Calculated properties

At the RPBE level, ZrMoN2 [P-3m1] shows an enthalpy of formation of -0.9 eV/atom.
According to SevenNet-0 (machine-learned potential), Co4GeBi [P-6m2] has an enthalpy of formation of 0.2 eV/atom.
According to DFT (LDA), PbRu2HfO6 [P4/mmm] has an enthalpy of formation of -1.6 eV/atom.
At the DFT-r2SCAN level, Mn2NiGaN [P4/mmm] (remark: doubtful: it includes the strain energy of another functional's geometry) shows an enthalpy of formation of -0.3 eV/atom.
According to DFT-PBE, Mg2HfTiO6 [Fm-3m] (remark: doubtful: it includes the strain energy of another functional's geometry) has an enthalpy of formation of -2.6 eV/atom.
According to DFT (LDA), SnCuO2 [P4mm] has an enthalpy of formation of -0.9 eV/atom.
At the DFT (LDA) level, anatase-type tin dioxide [I4_1/amd] shows an enthalpy of formation of -2.0 eV/atom. Experimentally, SnO2 (rutile, P42/mnm) has a formation enthalpy of -138.8 kcal/mol, or -2.006 eV/atom.
According to DFT-PBE, ScPb2NbO6 [Pmm2] has an enthalpy of formation of -2.3 eV/atom.
According to DFT-PBEsol, PtCu2Al [R3m] has an enthalpy of formation of -0.4 eV/atom.
According to PBE+D3(BJ), Zn3Bi2S2Cl8 [C2/m] has an enthalpy of formation of -1.0 eV/atom.
According to rev-vdW-DF2, ZnSnO2 [P4/nmm] has an enthalpy of formation of -1.3 eV/atom.
According to PET-OMat-S (machine-learned potential), ordered K0.5Li0.5Se [P6_3/mmc] has an enthalpy of formation of -0.8 eV/atom.
At the SCAN level, ordered WS0.5Se1.5 [P3m1] (remark: doubtful: it includes the strain energy of another functional's geometry) shows an enthalpy of formation of -0.6 eV/atom.
According to PET-OMat-S (machine-learned potential), SnWSe4 [P2/m] (remark: doubtful: it includes the strain energy of another functional's geometry) has an enthalpy of formation of -0.3 eV/atom.
According to DFT-PBEsol, TaTi3Si3Ge [Pm] has an enthalpy of formation of -0.7 eV/atom.
At the MACE-MPA-0+D3(BJ) (machine-learned potential) level, TiSi3O8 [P3m1] shows an enthalpy of formation of -2.9 eV/atom.
At the PET-OMat-S (machine-learned potential) level, CdRhGe3 [I4mm] shows an enthalpy of formation of -0.1 eV/atom.
According to PBE+U, Cs2Ni6O7 [Pnnm] has an enthalpy of formation of -1.1 eV/atom.
At the rSCAN level, Ga4Al3As7 [R3m] (remark: doubtful: it includes the strain energy of another functional's geometry) shows an enthalpy of formation of -0.5 eV/atom.
At the PET-OMAD-S (machine-learned potential) level, Pb3CdSSe3 [R3m] shows an enthalpy of formation of -0.5 eV/atom.
According to PBE+D3(BJ), Re2W3S5Se5 [Cm] has an enthalpy of formation of -0.6 eV/atom.
At the DFT (LDA) level, MnPtNi2 [R-3m] (remark: not the ground state; doubtful: it includes the strain energy of another functional's geometry) shows an enthalpy of formation of 0.1 eV/atom.
According to MACE-MPA-0 (machine-learned potential), NaBiZrTiO6 [Cm] has an enthalpy of formation of -2.6 eV/atom.
At the rev-vdW-DF2 level, Sn2MgO3 [Cmme] shows an enthalpy of formation of -1.8 eV/atom.